Calculations on the reaction Si-H* + HfCl4 → Si-HfCl3* + HCl (ligand exchange on a hydrogen-ended surface) on Si(111), with one H on each top Si atom (cell cross-section 1.15 nm² parallel to the surface) with transition-state theory on HSE06-D3(BJ)//r2SCAN+rVV10 (remark: not checked against measurements) yield a log10 of the surface reaction rate constant in s⁻¹, starting from the adsorbed state, at 300 °C of -4.2 and a log10 of the surface reaction rate constant in s⁻¹, starting from the adsorbed state, at 400 °C of -1.7.